Computed values

When Mg4GeSe6 [No. 9] is calculated with r2SCAN+rVV10, the valence-band separation E_v1 − E_v2 is 0.00 eV.

When C5H7Br2ClN2O [No. 14] is calculated with r2SCAN+rVV10, the valence-band separation E_v1 − E_v2 is 0.00 eV.

We ran r2SCAN+rVV10 on VSrCsS4 [No. 11] and found that its valence-band separation E_v1 − E_v2 is 0.09 eV.

We ran DFT-r2SCAN on TbNaSi2O6 [No. 14] and found that its valence-band separation E_v1 − E_v2 is 0.00 eV.